{"formula": "LiInOTe", "sg": "Pmm2", "case": "-2.25% biaxial strain parallel to (001), zero out-of-plane strain", "xc": "GGA-PBEsol", "density of states N(E) averaged over approximately EF ± 0.2 eV [states/eV per atom]": 0.256, "average Fermi velocity [10⁵ m/s]": 4.943, "E_strain [meV atom⁻¹]": 7.345, "mean in-plane stress (negative in compression) [GPa]": -2.586}